Calculated properties

GaZn2Ti2Zr2Si (C222) by r2SCAN meta-GGA => volume 16.6 Å³ per atom
lead zirconate (Amm2) by HSE06+BSE => 589 nm refractive index with excitonic contributions included 2.588; vs observed: PbZrO3 (Pbam): refractive index = 2.16 (at 589 nm, least principal value)
GaTlF6 (R-3), neutral Va_F defect, 32-atom supercell by r2SCAN meta-GGA => computed widest DOS gap near the Fermi level E_F 2.001 eV, computed gap between the highest occupied and lowest unoccupied levels 0.382 eV
CdAt2 (R-3m), 2D sheet, 2 monolayers by TASK => electron band mass 0.44 m0